Ba2TiTaO6 (space group Fm-3m), neutral Ba vacancy, 40-atom cell; r2SCAN+SOC; DOS within ~0.4 eV of E_F 0.197 states/eV per atom
Cd3Zn2S4Te (space group Imm2, orthorhombic), neutral Cd vacancy (V_Cd) (site 1 of 3), 30-atom cell, from the pure elements; GGA-PBEsol; E_f 1.94 eV
CoNiCu2 (space group P-6m2, hexagonal); GGA-PBEsol; elastic stiffness c12 167.3 GPa; elastic stiffness c13 108.4 GPa; elastic stiffness c33 348.3 GPa; elastic stiffness c44 55.98 GPa; maximum atom-resolved spin moment 1.609 μB; VRH Poisson's ratio 0.328
double perovskite strontium aluminum tantalate, Zn replacing Ta (Zn_Ta), 1 in 4; N12 (remark: doubtful: it includes the strain energy of another functional's geometry); ΔE_sub 10.99 eV
SnZrO3 (space group R-3); r²SCAN; computed energy band gap 2.40 eV
Sc2Ti2BiSb (space group I4mm, tetragonal), neutral Sb vacancy (V_Sb), 30-atom cell, from the pure elements; r²SCAN; E_f 4.54 eV
rock-salt SrS (space group Fm-3m), neutral H interstitial, 32-atom cell; r²SCAN; largest displacement of a host atom 0.058 Å
Sc2ZnO4 spinel, S replacing O (S_O), 3.12% S; GGA-PBEsol; computed largest energy gap near the Fermi level 2.425 eV; computed energy of the lowest unoccupied state relative to the highest occupied state 2.425 eV
Fr2NaRhF6 (space group Fm-3m, cubic); HISS; computed largest energy gap near the Fermi level 5.621 eV; computed energy of the lowest unoccupied state relative to the highest occupied state 5.621 eV
NbRuAu (space group Cmcm), (100) surface, 9.2 Å film; HSE; computed energy band gap 0.00 eV
InGa5Al2N8 (space group P3m1, trigonal), neutral Cu in an interstitial position (Cu_i), 48-atom cell; DD-r2SCANH; computed energy of the lowest unoccupied state relative to the highest occupied state 0.000 eV
Hf3Nb2Mo3C4 (space group P3m1, trigonal), Fe replacing Mo (Fe_Mo) (site 2 of 3), 1 in 12; r²SCAN; lattice parameter a 3.133 Å; c lattice constant 19.91 Å; average nearest-neighbor distance at the 6-coordinate dopant site 2.200 Å; lattice volume change on a per-atom basis -0.131 %
Si7C3 (space group Cm, monoclinic), Al replacing Si (Al_Si) (site 4 of 7), 1 in 21; r²SCAN; DOS within ~0.4 eV of E_F 0.061 states/eV per atom
La2Cl5At (space group Pm, monoclinic), neutral Cl-on-At antisite (Cl_At), 32-atom cell; r²SCAN; mean outward NN displacement Δr around the defect -0.034 Å; largest displacement of a host atom 0.116 Å
Nb7Ru (space group I4/mmm), (100) surface, 11.4 Å film; HSE; computed energy band gap 0.00 eV
Fe3Pt5Ni2 (space group P2/m, monoclinic); MACE-MPA-0 (machine-learned potential); bulk modulus B_0 212 GPa
BaHfSe3 (space group Cmcm, orthorhombic); BEEF-vdW (remark: doubtful: it includes the strain energy of another functional's geometry); formation energy per atom -1.59 eV per atom
YCo2BGe (space group I4mm, tetragonal); HSE (remark: doubtful: it includes the strain energy of another functional's geometry); formation energy per atom -0.35 eV per atom
Ba2TeH2(1 0 1) surface (space group I4/mmm, tetragonal), 12.4 Å film; GLLB-SC; computed energy band gap 3.63 eV
Ti2Pd9Al (space group P4/mmm), Zn substituting for Al, 1 in 4; r²SCAN; DOS within ~0.4 eV of E_F 0.464 states/eV per atom
Hf3Zr9Mo3C13F2 (space group P1, triclinic), far pair; PET-MAD-S 1.6 (machine-learned potential) (remark: doubtful: the cell, or its vacuum, may be too small for this result); pair interaction energy (negative = attractive) -0.216 eV
SbScO3 (space group R3m); r2SCAN+rVV10; cell volume per atom 14.6 A^3/atom
Ag3Al(11-20) surface (space group P-6m2, hexagonal), 5.8 Å film; GGA-PBEsol; computed energy band gap 0.00 eV
CrRu3(0001) surface (space group P63/mmc, hexagonal), 4.2 Å film; PBEsol+DMFT; maximum PM-phase persistent d-shell moment 0.747 μB; largest instantaneous d-shell moment m_inst 2.270 μB; mass enhancement m*/m 1.413